Simulation summary

Fe2PtNi (Cmmm), -3% uniaxial strain along [001], other dimensions held; GGA-PBEsol; total magnetic moment per atom 1.61 μB per atom
AlBiO3 (R3m), (0001) in-plane biaxial strain of -3%; PW91; electron band mass 0.30 m0
W2S3Se (P3m1); GW (G0W0@PBEsol); calculated minimum direct band gap 1.916 eV
ordered MgS0.25Se0.25Te0.5 (P4/mmm); SevenNet-l3i5 (machine-learned potential); elastic constant C44 28.88 GPa; polycrystalline Poisson's ratio ν (Hill average) 0.270; longitudinal sound velocity vl (polycrystalline) 4.593 km s⁻¹; aggregate shear-wave velocity VS 2.577 km s⁻¹; Debye temperature from elastic wave velocities 299.3 K
SnO2 (tin(IV) oxide) (I4/mmm); LDA (remark: doubtful: it includes the strain energy of another functional's geometry); heat of formation -1.19 eV per atom [experiment: SnO2 (tetragonal, P42/mnm): formation enthalpy -580.7 kJ/mol (298 K)]
NaTlCl2 (P4/mmm); WC; calculated Eg 2.73 eV
GeGaSbSe4 (I-4m2); PET-OMAD-S (machine-learned potential); frequency of the lowest Γ-point optical mode (negative values denote imaginary frequencies) -105.9 1/cm
MnB2ZrO6 (R-3); MACE-MPA-0 (machine-learned potential) (remark: without LO-TO splitting); highest Γ-point phonon frequency 1146 1/cm
LaYSc2O6 (Fm-3m); GGA-PBE; calculated Eg 2.49 eV
ordered Zr0.75Hf0.25O2 (P4/mmm), at 1.5 GPa; HSE06@PBE; calculated minimum direct band gap 5.435 eV
Cu2GaAlO4 (P2/m); GGA-PBE; heat of formation -1.65 eV per atom
InGaAsBi (Pmm2); GGA-PBE (remark: without LO-TO splitting); highest Γ-point phonon frequency 199 1/cm